With r2SCAN, we obtain for interstitial F in amorphous In-Zn-O with an In/Zn atomic ratio of 1/1 (at a site where it rests at charge -1 as a fluoride ion, with F bonded to Zn at 2.15 Å, In at 2.17 Å, Zn at 2.29 Å, Zn at 2.42 Å, Fermi level at the conduction band minimum, against ½F2) (remark: a learned potential made the glass; not checked against measurements; one site in one model) a charged-state formation energy (q = -1) of -2.79 eV.
With optB88-vdW//rev-vdW-DF2, we obtain for the elementary step CH3CH2OH* → CH2CH2OH* + H* over Ru(0001) in the presence of 1.3 adsorbed PhEt molecules per nm² (1.59 nm² cell, PhEt: ethylbenzene) (remark: the same calculation in rev-vdW-DF2 missed its lab check on clean surfaces' barriers) an activation energy from the adsorbed reactant of 0.95 eV and a reverse activation barrier from the separately adsorbed products of 0.95 eV.
Calculations on the etch step (*O)2SiF2 + HF(g) + HF(g) → (*O)SiF3 + *OH + HF(g) (HF breaking the Si-O back bond, with a second HF as the proton's relay) on amorphous SiO2 surface with 4.1 fluorine atoms per square nanometer (Si center, neighbors before reaction F (1.56 Å), F (1.58 Å), O (1.60 Å) and O (1.61 Å), scission of the 1.61 Å bond, 1.45 nm² cell) with r²SCAN+rVV10 (remark: one edge is a state of the slab's back; one patch of a glass that a learned potential made; one site of one small amorphous model; the surface is metastable, as it has a lower form) yield a vacuum-aligned lowest unoccupied level of the product slab, free of gaseous products of -2.25 eV.
Calculations on an individual Co adatom on the bare Ta-terminated (0001) face of θ-phase TaN (unreacted with the surface) with PBEsol (remark: the same calculation in r2SCAN+rVV10 missed its lab check) yield an energy gain on adsorption of an isolated atom, E(slab) + E(free atom) − E(adatom/slab) of 5.67 eV.